| crystal | system | method | remark | result |
|---|---|---|---|---|
| amorphous SiO2 with 4.1 OH per nm² | MoCl5 adsorbed on a full inhibitor layer of phenylphosphonic acid (bound by PhPO3H2 + OH* → PC6H6O3* + H2O; 3.4 per nm²), 1.45 nm² cell | rev-vdW-DF2//r2SCAN+rVV10 | not checked against measurements; one patch of a glass that a learned potential made; the slab has a lower form | molecular adsorption energy (negative if bound) -0.54 eV |
| H_i in amorphous InGaZnO₄ with a low mass density of 4.75 g/cm³ | charge 0, with H bonded to Zn at 1.74 Å, and 2.33 Å from the nearest O | r2SCAN | a learned potential made the glass | Bader charge of the hydrogen atom -0.12 e |